Simulation summary

| Formula | Symmetry | Case | Functional | Remark | Result |
|---|---|---|---|---|---|
| zinc-blende GaSb | F-43m | H on Sb's site, with the pure elements as reservoirs | HSE06 | an unsure finite-size correction; not checked against measurements | defect formation energy with EF halfway between the VBM and CBM 2.81 eV; favored charge state for the Fermi level at the gap center -2 e; formation energy (charge +2, Fermi level at VBM) 2.61 eV; formation energy (charge 0, Fermi level at VBM) 2.92 eV; formation energy (charge -2, Fermi level at VBM) 3.69 eV |
| tetragonal PTO | - | Hf substitutional on Pb, with the pure elements as reservoirs | r2SCAN with HSE06 band edges | not checked against measurements | defect formation energy with EF halfway between the VBM and CBM -5.45 eV; favored charge state for the Fermi level at the gap center 2 e |
| 2H-WSe2 | P63/mmc | vanadium (V, which isn't a vacancy) on W's site, with the pure elements as reservoirs | rev-vdW-DF2 with HSE06 band edges | not checked against measurements | defect formation energy with EF halfway between the VBM and CBM -0.73 eV; favored charge state for the Fermi level at the gap center -1 e |
| zinc-blende aluminum arsenide | F-43m | B substitutional on As, with the pure elements as reservoirs | HSE06 | not checked against measurements | defect formation energy with EF halfway between the VBM and CBM 3.38 eV; favored charge state for the Fermi level at the gap center -2 e; formation energy (charge 0, Fermi level at VBM) 4.31 eV; formation energy (charge -1, Fermi level at VBM) 4.66 eV; formation energy (charge -2, Fermi level at VBM) 5.46 eV |